Formula  Space group  Method  Result  measured
TaMoSe3Te  P3m1  rev-vdW-DF2  density of states within about 0.2 eV of the Fermi energy 0.598 states/eV per atom  -
bcc V  -  WC  density of states within about 0.2 eV of the Fermi energy 1.711 states/eV per atom; ⟨v<sub>F</sub>⟩ 4.089 10⁵ m/s; polycrystalline shear modulus in the Voigt-Reuss-Hill approximation 33.23 GPa; Hill-averaged Young's modulus 94.40 GPa; c<sub>11</sub> 290.0 GPa; c<sub>12</sub> 151.5 GPa  shear modulus 46.4 GPa, Young's modulus 131 GPa (bcc, average modulus), C11 228 GPa (single crystal), C12 118.7 GPa (bcc, single crystal, 298 K)